[SevenNet-l3i5 (machine-learned potential)] Hf4MoC2N3 (space group I4mm, #107): lowest zone-center optical phonon frequency (negative if imaginary) = 40.41 cm^-1
[PET-OMat-S (machine-learned potential)] Ti3Co4Ag (space group P3m1, #156): lowest zone-center optical phonon frequency (negative if imaginary) = -38.55 cm^-1
[DFT-LDA] Fe2Ga3 (space group P-3m1, #164): lowest zone-center optical phonon frequency (negative if imaginary) = 98.90 cm^-1
[DFT (PBEsol)] Pd4AuNiSn4 (space group Pm, #6): lowest zone-center optical phonon frequency (negative if imaginary) = 39.72 cm^-1
[PET-OMat-S (machine-learned potential)] Ba5SnS6 (space group C2/m, #12): lowest zone-center optical phonon frequency (negative if imaginary) = -46.99 cm^-1
[DFT (PBEsol)] In2Ge2O7 (space group P4_32_12, #96): lowest zone-center optical phonon frequency (negative if imaginary) = 60.35 cm^-1, average high-frequency dielectric constant = 4.312, zero-frequency electronic refractive index (directional average) = 2.076, ne − no = 0.009
[PET-OMat-S (machine-learned potential)] SrB6 (space group Pm-3m, #221), -1.5% uniaxial strain along [110]: lowest zone-center optical phonon frequency (negative if imaginary) = 155.0 cm^-1
[MACE-MPA-0 (machine-learned potential)] Ag6PO5Br (space group F-43m): lowest zone-center optical phonon frequency (negative if imaginary) = -61.04 cm^-1